Computed values

r²SCAN molecular dynamics gives a recoiling Te atom in Sb2Te3 (tetradymite structure, bonded to 6 Sb, 140-atom cell at 0 K, at r2SCAN+rVV10's lattice, kicked about 3° off [10-10], 36° from pointing at a bonded neighbour, on a line that passes 1.9 Å from the Sb atom 2.6 Å ahead) (remark: not checked against measurements; an atom ends near the limit at which its site counts as vacant) an E$_d$ (Frenkel defect, not necessarily of the primary knock-on atom) of 10.4 eV.

r²SCAN molecular dynamics predicts that a recoil event initiated on the oxygen sublattice of indium gallium zinc oxide (InGaZnO$_4$) (layered, ordered Ga/Zn sites, lattice constants b < a < c, 3 In + 1 Zn neighbours, 182 atoms, T = 0 K, PKA direction ≈3° from [100], 60° from the nearest bond direction, impact parameter 0.9 Å on the In atom 3.9 Å along the path) (remark: this method missed its lab check in oxides; may depend on the k-points and the cell's size) has a threshold displacement energy for any permanent damage of 13.7 eV and an E$_d$ (Frenkel defect, not necessarily of the primary knock-on atom) of 13.7 eV.

r²SCAN molecular dynamics predicts that a recoil event initiated on the phosphorus sublattice of cubic indium phosphide (InP) (space group F$\bar{4}$3m, no. 216) (4 In nearest neighbours, 144-atom supercell at 0 K, initial velocity ~3° from [111] and 68° from the vector to one of those neighbours, aimed to miss the In atom 4.4 Å ahead by 2.2 Å) (remark: not checked against measurements) has a threshold displacement energy for any permanent damage of 8.69 eV and an E$_d$ (Frenkel defect, not necessarily of the primary knock-on atom) of 8.69 eV.

r²SCAN molecular dynamics gives a recoil event initiated on the boron sublattice of cubic BN (space group F$\bar{4}$3m, no. 216) (struck atom coordinated to 4 N, 184 atoms per cell, 0 K, momentum transfer along [1 1 0.17], 28° off the direction to a bonded atom, B lying 2.5 Å downrange at a lateral offset of 0.3 Å) (remark: not checked against measurements) a threshold displacement energy for any permanent damage of 49.1 eV and an E$_d$ (Frenkel defect, not necessarily of the primary knock-on atom) of 49.1 eV.